Computed values

- C4H6O2 (P21/c), at 3 GPa: rVV10 hole effective mass (harmonic mean over directions) 3.280 m_e